Simulation summary

orthorhombic MoTaSe4 in Pmma by rev-vdW-DF2 → mean density of states in a window of roughly ±0.4 eV centred on EF 0.565 states/eV per atom
tetragonal AlCo2Mo in P4/mmm by DFT-HSE06 → mean density of states in a window of roughly ±0.4 eV centred on EF 0.256 states/eV per atom
hexagonal Sn4Hf5 in P63/mcm, neutral vacant Sn site (Va_Sn) (8-fold site), 36-atom host supercell by r2SCAN+SOC → mean density of states in a window of roughly ±0.4 eV centred on EF 0.522 states/eV per atom
tetragonal FeRuMgP2 in I-4m2, Co atom occupying a Ru lattice site (Co_Ru), on 1 of 5 sublattice sites by DFT-HSE06 → mean density of states in a window of roughly ±0.4 eV centred on EF 0.325 states/eV per atom
trigonal Al2VTi3C2 in P-3m1 by DFT-HSE06 → mean density of states in a window of roughly ±0.4 eV centred on EF 0.290 states/eV per atom, GH 132.0 GPa, VRH Young's modulus 312.9 GPa, elastic modulus C11 353.9 GPa, elastic modulus C12 74.04 GPa, elastic modulus C13 81.30 GPa
In6NPSb4 in Pmm2, Sn substituting for Sb (site 1 of 2), 1 in 8 by SOGGA → mean density of states in a window of roughly ±0.4 eV centred on EF 0.196 states/eV per atom
hexagonal Sc2AsSb in P63/mmc, Sn atom occupying a Sb lattice site (Sn_Sb), on 1 of 8 sublattice sites by r2SCAN+D3(BJ)+SOC → mean density of states in a window of roughly ±0.4 eV centred on EF 0.256 states/eV per atom
hexagonal Zr2Se in P63/mmc, Te atom occupying a Se lattice site (Te_Se), on 1 of 8 sublattice sites by DFT-r2SCAN → mean density of states in a window of roughly ±0.4 eV centred on EF 0.558 states/eV per atom
trigonal Pt3TaSe6Te2 in P3m1 by DFT (LDA) → mean density of states in a window of roughly ±0.4 eV centred on EF 0.403 states/eV per atom
tetragonal In9LaCa2 in P4/mmm, Sc atom occupying a Ca lattice site (Sc_Ca), on 1 of 4 sublattice sites by DFT-PBEsol → mean density of states in a window of roughly ±0.4 eV centred on EF 0.496 states/eV per atom
monoclinic Ti4GeSb7 in Pm by DFT-PBEsol → mean density of states in a window of roughly ±0.4 eV centred on EF 0.407 states/eV per atom
tetragonal RhY2Mg in P4/mmm, Cu atom occupying a Mg lattice site (Cu_Mg), on 1 of 8 sublattice sites by DFT-r2SCAN → mean density of states in a window of roughly ±0.4 eV centred on EF 0.687 states/eV per atom
Hf4PdCu in P4/mmm, neutral H interstitial, 54-atom cell by MS-PBEl → mean density of states in a window of roughly ±0.4 eV centred on EF 0.630 states/eV per atom
MoCr7 in R-3m by DFT (LDA) → mean density of states in a window of roughly ±0.4 eV centred on EF 0.854 states/eV per atom
hexagonal RuWHfC in P-6m2 by AM05 → mean density of states in a window of roughly ±0.4 eV centred on EF 0.537 states/eV per atom
trigonal In3Pd2 in P-3m1, Pb atom occupying an In lattice site (Pb_In) (6-fold site), 11.1% Pb substitution by DFT-HSE06 → mean density of states in a window of roughly ±0.4 eV centred on EF 0.244 states/eV per atom